{"compound": "bare GaN(10-10)", "system": "ordered monolayer of the thiol C6H6S (R-SH → RS* + H*, R = phenyl, H* on a surface anion), 3.04 molecules per nm², 1 per cell", "method": "rev-vdW-DF2", "remark": "this kind of calculation missed its lab check; such changes were mostly too negative", "work function change upon coating (vacuum level shift, no band bending) [eV]": -0.28}
{"compound": "bare Mo(110)", "system": "ordered monolayer of the alcohol C10H5F17O (R-OH → RO* + ½ H2, R = 1H,1H,2H,2H-perfluorodecyl), 2.86 molecules per nm², 1 per cell", "method": "optB88-vdW on rev-vdW-DF2 geometries", "remark": "this kind of calculation missed its lab check; such changes were mostly too negative; noisy by about 0.05 eV", "overlayer-induced change in work function ΔW [eV]": -0.67}
{"compound": "pristine (001) facet of monoclinic-phase ZrO2", "system": "ordered monolayer of the thiol C18H38S (R-SH → RS* + H*, R = octadecyl, H* on a surface anion), 2.48 molecules per nm², 2 per cell", "method": "r2SCAN+rVV10 on rev-vdW-DF2 geometries", "remark": "this kind of calculation missed its lab check; such changes were mostly too negative; the surface may rebuild to a lower form; includes a rearrangement of the surface", "work function change upon coating (vacuum level shift, no band bending) [eV]": -0.55}
{"compound": "bare Ni(111)", "system": "ordered monolayer of the thiol C8H18S (R-SH → RS* + ½ H2, R = octyl), 4.81 molecules per nm², 1 per cell", "method": "optB88-vdW on rev-vdW-DF2 geometries", "remark": "this kind of calculation missed its lab check; such changes were mostly too negative; noisy by about 0.05 eV", "overlayer-induced change in work function ΔW [eV]": -1.99}